Formula & Space group & Theory & Result \\
\hline
Al7 Bi4 Co1 O18 & P2, no. 3 & r2SCAN+U & electron DOS effective mass 1.1 mₑ; N_C (300 K) 3.1e+19 cm⁻³; energy separation between the two lowest conduction bands 0.12 eV; effective mass of a hole (m*_h) 5.3 mₑ; m_h* (DOS) 7.4 mₑ; effective density of states at the valence band edge at room temperature 5e+20 cm⁻³ \\
Ga1 Sb3 Sn1 Zn1 & Imm2, no. 44 & GW (G₀W₀@HSE06) & calculated smallest valence-to-conduction band separation at the same k-point 0.35 eV; renormalisation factor Z at the valence-band maximum 0.75; QP renormalization factor Z_CBM 0.76 \\
Au2 Ba1 Ge1 S2 Te2 & C2, no. 5 & r2SCAN+rVV10 & VBM-referenced center of mass of the occupied S 3p partial DOS -3.33 eV \\
Bi2ZnF11 & Ibam & r2SCAN & absorptive part of the interband relative permittivity at 0.5 eV 5.1; absorptive part of the interband relative permittivity at 0.75 eV 1.5; absorptive part of the interband relative permittivity at 1 eV 0.59; absorptive part of the interband relative permittivity at 1.25 eV 0.25; absorptive part of the interband relative permittivity at 1.5 eV 0.08; absorptive part of the interband relative permittivity at 2 eV 0.05 \\
Mg4Cu2Zn3 & C2/m & r2SCAN & lightness in the CIE L*a*b* color space 88; color coordinate a* 0.00; CIELAB b* (+ yellow, − blue) -2; CIELAB chroma C* 2 \\
In2 Pd9 Y1 & P4/mmm, no. 123 & r2SCAN & σ_abs/V for a small spherical nanoparticle in water at λ = 400–700 nm 15 μm²/μm³; σ_abs/V for a small spherical nanoparticle in water at λ = 700–1350 nm 5.3 μm²/μm³ \\
Al1 S4 Y6 & Cmcm, no. 63 & r2SCAN & Re ε_r at 633 nm wavelength -5.6; imaginary dielectric function ε_2(633 nm) 11 \\
Fr2YbCl4 & I4/mmm & r2SCAN+rVV10 & 5d orbital population per Yb atom (occupied states) 1.0; VBM-referenced center of mass of the occupied Yb 5d partial DOS -6.41 eV; 4f orbital population per Yb atom (occupied states) 13.9; VBM-referenced center of mass of the occupied Yb 4f partial DOS -0.08 eV; 3p orbital population per Cl atom (occupied states) 5.6; VBM-referenced center of mass of the occupied Cl 3p partial DOS -5.80 eV \\
Cl5 K1 Mn1 Pb1 & C2/c, no. 15 & HSE06 & calculated smallest valence-to-conduction band separation at the same k-point 4.85 eV; calculated energy gap including spin-orbit interaction 4.08 eV \\
monoclinic Pt3Si & - & r2SCAN & mean ε2 over 800–2500 nm (interband only, no Drude term) 39 \\
Np1 O6 Pu1 Rb2 & Fm-3m, no. 225 & r2SCAN & net spin moment 0.00 μB/atom \\
F6 Ir1 Li1 Rb2 & Fm-3m, no. 225 & r2SCAN & average volume per atom 14.0 Å³ per atom \\
Au3 Hf1 & Pmmn, no. 59 & r2SCAN & N(E_F) with SOC 0.40 per eV per atom \\
Hf3 In1 Pd4 & P4/mmm, no. 123 & r2SCAN & 5d-projected local density of states at the Fermi level per eV per hafnium atom 1.10; 4d-projected local density of states at the Fermi level per eV per palladium atom 0.28; 5s-projected local density of states at the Fermi level per eV per indium atom 0.037; 5p-projected local density of states at the Fermi level per eV per indium atom 0.37 \\
Co1 H6 Rb4 & Im-3m, no. 229 & r2SCAN & η_Q(H) 0.00; H quadrupolar coupling constant C_Q (absolute value) 0.064 MHz; highest nuclear quadrupole resonance frequency of hydrogen 0.048 MHz \\
Nd(NO3)(SO4)·3H2O & P21/m, no. 11 & r2SCAN+rVV10 & effective mass of electrons along the crystallographic b axis 2.6 mₑ; electron effective mass along [100] 6.8 mₑ \\
La8NiGa2 & C2/m & r2SCAN & La–Ni nearest-neighbor distance 2.97 Å; La–Ga nearest-neighbor distance 3.16 Å \\
Cr1 O8 P2 Sn1 & P21/m, no. 11 & r2SCAN+U shifted to the HSE06 gap & static index of refraction (electronic only) 1.73; electronic part of the relative permittivity (ε_el) 2.98; refractive index at a wavelength of 589 nm 1.78; long-wavelength Δn 0.018; 589 nm birefringence 0.081; E_onset (direct absorption, α = 1/μm) 2.35 eV \\
FrPtTl & C2/m & HSE06 & calculated band gap 0.00 eV \\
Al3 Zn1 Zr3 & C2/m, no. 12 & r2SCAN & EFG tensor eigenvalue V_zz for Zn -4.66 ×10²¹ V/m²; η_Q(Zn) 0.20; Zn quadrupolar coupling constant C_Q (absolute value) 13.8 MHz; highest nuclear quadrupole resonance frequency of zinc 4.09 MHz \\
Bi3 In1 Pd1 & C2/m, no. 12 & r2SCAN+rVV10 & spectral width of the hyperbolic regime 0.00 eV; mean ε2 over 800–2500 nm (interband only, no Drude term) 61 \\
Cu2Si & Cm & r2SCAN & average volume per atom 12.1 Å³ per atom \\
Ag1 Fr2 Nb1 S4 & Fddd, no. 70 & r2SCAN+rVV10 & formation enthalpy -1.20 eV per atom \\
S8 Tl3 Tm3 U1 & R-3m, no. 166 & r2SCAN+rVV10 & formation enthalpy -1.73 eV per atom \\